Simulation summary

## ZnBeTe₂ (space group I4̄2d)
HSE06+D3 results
energy of formation: -0.48 eV per atom

## Hf₃Tc₂In (space group P4/mmm)
r2SCAN results
energy of formation: -0.51 eV per atom

## MgMnFeTaO₆ (space group R3)
r²SCAN+U results
energy of formation: -2.57 eV per atom

## Hf₅Al₃N (space group P6₃/mcm)
r2SCAN results
energy of formation: -0.74 eV per atom